- gas-phase reaction V(NEtMe)4 + HF → VF(NEtMe)3 + HNEtMe: PBE0-D3(BJ) (remark: not checked against measurements; the reactants first form a complex; the barrier from the reactants' complex may be much higher) activation enthalpy at 298 K (one step, from separated reactants) -37.2 kJ/mol, activation entropy at 298 K and 1 bar (one step, from separated reactants) -169 J/(mol K)
- gas-phase reaction SnMe3(nPr) → SnHMe3 + propene: CCSD(T)//PBE0-D3(BJ) (remark: not checked against measurements) activation enthalpy at 298 K (one step) 315.2 kJ/mol